First-principles data

Ba2FO3Sc [#129] / DFT (r2SCAN) / zz component of the Sc electric-field-gradient tensor in its principal axis system: 4.84 ×10²¹ V/m² / EFG asymmetry (Sc): 0.00 / absolute value of eQV_zz/h at the scandium nucleus: 25.8 MHz / highest-frequency Sc NQR line: 5.52 MHz / zz component of the F electric-field-gradient tensor in its principal axis system: 0.23 ×10²¹ V/m² / EFG asymmetry (F): 0.00